{"formula": "trigonal C2SiTa", "sg": "P3m1", "case": "point defect Ga_Si (site 3 of 3), 1 out of 9", "xc": "optB86b-vdW", "remark": "doubtful: it includes the strain energy of another functional's geometry", "substitution energy [eV]": 0.92}
{"formula": "NiSe", "sg": "P4/nmm", "xc": "PBE+D3(BJ)", "DOS within ~0.2 eV of E_F [states/eV per atom]": 1.056, "Fermi velocity averaged over the Fermi surface [10⁵ m/s]": 3.202}
{"formula": "MoGeSi", "sg": "I4mm", "case": "neutral Ge-on-Mo antisite, 27-atom cell", "xc": "PBE", "avg. 1NN radial relaxation around the defect (+ outward, − inward) [Å]": 0.067, "maximum host-atom displacement [Å]": 0.085}
{"formula": "orthorhombic Cd2Hg3Se2Te3", "sg": "Imm2", "case": "(100) facet, t_film = 4.5 Å", "xc": "PBE", "conduction band minimum below the vacuum level [eV]": 3.48}